Within CCSD(T)//ωB97X-D3(BJ), the electron-attachment-induced cleavage of vapor-phase ZrF3 into neutral ZrF2 and the atomic fluorine anion (remark: not checked against measurements; a ground state's spin is unsure) is found to have a thermodynamic threshold (T = 0 K) of 3.63 eV.
Within r2SCAN-D4//ωB97X-D3(BJ), the dissociative (e,2e) reaction of gas-phase GeF2Br leading to neutral GeFBr and the F⁺ ion (remark: not checked against measurements) is found to have a thermodynamic threshold (T = 0 K) of 20.82 eV.
Within r2SCAN-D4//ωB97X-D3(BJ), the gas-phase dissociative electron attachment e⁻ + CrOCl4 → CrCl4⁻ + O (remark: not checked against measurements) is found to have a thermodynamic threshold (T = 0 K) of -1.10 eV.
Within r2SCAN-D4//ωB97X-D3(BJ), the gas-phase ion-pair formation e⁻ + Ir(acac) → Ir⁺ + acac⁻ + e⁻ (acac: acetylacetonato) (remark: not checked against measurements; includes a large, rough spin-orbit shift; a ground state's spin is unsure) is found to have a thermodynamic threshold (T = 0 K) of 9.57 eV.